Computed values

Compound	Space group	System	Theory	Remark	Smallest-magnitude principal value of the ²⁹Si hyperfine tensor [MHz]	Intermediate-magnitude principal value of the ²⁹Si hyperfine tensor [MHz]	Largest-magnitude principal value of the ²⁹Si hyperfine tensor [MHz]
4H-SiC	-	Si-site vanadium complexed with C-site F, 4H polytype, charge +3, spin 1/2, on the quasi-cubic site of C and the quasi-cubic site of Si, about C1 symmetry, nucleus: Si with 4 C at 1.85 to 1.95 Å and 1 V at 2.58 Å, 2.58 Å from the atom with the most spin	HSE06	the isotropic part lacks core polarization	-13.1	-14.2	-15.0
α-quartz SiO2	-	Si vacancy complexed with O-site S, charge +1, spin 1/2, about C1 symmetry, nucleus: Si with 4 O at 1.58 to 1.82 Å, part of the defect, 5.61 Å from the atom with the most spin	HSE06	this charge is never the stable one; the isotropic part lacks core polarization	0.10	0.11	-0.20
tetragonal ZrSiO4	I4_1/amd	Si-site P complexed with O-site N, charge +1, spin 1/2, about Cs symmetry, nucleus: Si with 4 O at 1.62 to 1.63 Å, 3.55 Å from the atom with the most spin, mean of 2 alike	HSE06	the isotropic part lacks core polarization	0.17	1.15	1.20
zircon-type HfSiO4	-	Si-site P complexed with O-site F, charge +1, spin 1/2, about Cs symmetry, nucleus: Si with 4 O at 1.62 to 1.65 Å, 2.71 Å from the atom with the most spin	HSE06	this charge is never the stable one; the isotropic part lacks core polarization	14.9	17.9	18.1
diamond cubic Si	Fd-3m	Au on Si's site next to Te on Si's site, charge +1, spin 1, about C3v symmetry, nucleus: Si with 4 Si at 2.35 to 2.36 Å, 5.92 Å from the atom with the most spin, mean of 6 alike	HSE06	the ground state is unsure; the isotropic part lacks core polarization	-7.86	-8.15	-15.0
β-Si3N4	P6_3/m	Si-site Tc, charge -2, spin 1/2, about C1 symmetry, nucleus: Si with 4 N at 1.64 to 1.77 Å, 2.94 Å from the atom with the most spin	HSE06	the isotropic part lacks core polarization	-15.8	-16.5	-20.1
zinc-blende SiGe	F-43m	Zn on Si's site, an ordered alloy, charge 0, spin 1, about C3v symmetry, nucleus: Si with 4 Ge at 2.40 to 2.41 Å, 2.4 Å from the atom with the most spin, mean of 6 alike	HSE06	probably depends on the cell's size; the isotropic part lacks core polarization	1.17	1.88	-4.98